| Crystal | Space group | Theory | Result |
|---|---|---|---|
| lanthanum ditelluride | Pma2 | r2SCAN+rVV10 | DOS at the Fermi level (SOC included) 0.10 per eV per atom |
| RbV(HPO3)2 | Cmc21 | r2SCAN+U | effective mass of electrons along the crystallographic a axis 1.5 m0 |
| Hf3Fe4Ge4 | Immm | DFT (r2SCAN) | Fe spin moment magnitude (with SOC) 2.39 μB |
| Mg3NiAg2In3 | P-62m | DFT (r2SCAN) | mean atoms-in-molecules (AIM) charge on Mg 1.55 e; mean atoms-in-molecules (AIM) charge on Ni -0.85 e; mean atoms-in-molecules (AIM) charge on Ag -1.37 e; mean atoms-in-molecules (AIM) charge on In -0.36 e |
| GeTeSe | P1 | r2SCAN+rVV10 shifted to the HSE06 gap | n(589 nm) at 10° from the a axis 3.16; n at 589 nm along the indicatrix axis 38° from the crystallographic c axis 3.63; refractive index n at 47° from [010] (λ = 589 nm) 3.89 |
| ScMg4Zr | Pmmm | DFT (r2SCAN) | ρλ product along the least favorable axis 23.9 ×10⁻¹⁶ Ω m²; degree of spin polarization of the current -20 % |
| Rb3ThNp3Se8 | C2/m | r2SCAN+rVV10 | Rb 4p PDOS per atom integrated over occupied states 6.0; barycentre of the filled part of the Rb 4p band referenced to the valence band edge E_v -12.02 eV; Th 6d PDOS per atom integrated over occupied states 2.3; Th 5f PDOS per atom integrated over occupied states 0.6; barycentre of the filled part of the Th 5f band referenced to the valence band edge E_v -2.31 eV; Np 6d PDOS per atom integrated over occupied states 1.9 |
| Nb2Co3Ru3 | Pmmm | DFT (r2SCAN) | Nb-site V_zz 0.94 ×10²¹ V/m²; electric field gradient asymmetry η at the niobium nucleus 0.19; magnitude of C_Q(Nb) 7.27 MHz; highest ν_NQR(Nb) 1.21 MHz |
| Ba2FeOsO6 | R-3m | r2SCAN+U | conduction-band effective mass 3.20 m0 |
| Mn2CoGa | Imm2 | DFT (r2SCAN) | largest sphere-integrated spin magnetic moment 3.53 μB |
| Y2SiO4Se | Pbcm | DFT (r2SCAN) | B/G 1.77; longitudinal acoustic velocity 6.32 km s⁻¹; v_t 3.59 km s⁻¹; average sound speed v_avg 3.99 km s⁻¹; Debye temp. 492 K; glass limit of κ_lat 1.3 W m-1 K-1 |
| Na3LaY2Te6 | C2/m | r2SCAN+rVV10 | B/G 1.61; longitudinal acoustic velocity 3.48 km s⁻¹; v_t 2.03 km s⁻¹; average sound speed v_avg 2.25 km s⁻¹; Debye temp. 211 K; glass limit of κ_lat 0.41 W m-1 K-1 |